We ran HSE06 on Cl_As in InAs (q = +2) and found that its Cl–In distance to the 4 nearest In neighbors is 2.93 Å and its radial force constant k_r between Cl and each of its 4 nearest In neighbours is -0.4 eV/Å².